Calculated properties

Crystal	Theory	Distance to the nearest Ta atom (at its lowest site) [Å]	Height above the clean surface's outermost atom (at its lowest site) [Å]	Bader charge (at its lowest site) [e]	Magnitude of its Hirshfeld spin moment (at its lowest site) [μB]
single Mn adatom on Ta(110) with both in-plane lattice constants reduced by 3%	r2SCAN+rVV10	2.67	2.05	0.05	4.24